Simulation summary

Within DD-RSH-CAM, Cu vacancy in Cu3P4S3Br3 (space group Pnma) (site 8d at 0.18 0.02 0.47) is found to have a (0/1-) level relative to the valence band maximum of 1.28 eV and a (0/1-) level's depth below the conduction band minimum of 2.38 eV.